{"formula": "(111) surface of silicon with every outermost atom terminated by a single fluorine atom", "case": "etch step (*Si)2SiF2 + Br2(g) → (*Si)SiBrF2 + *SiBr (Br2 breaking the Si-Si back bond; once the site has reacted with 1 F2), 1.15 nm² surface cell", "xc": "r2SCAN+rVV10", "remark": "an adsorbed atom starts beneath the surface; other bonds change too", "shorter of the two new Si-Br bond lengths in the product [Å]": 2.19, "newly formed Si-Br bond distance in the relaxed product, longer of two [Å]": 2.29}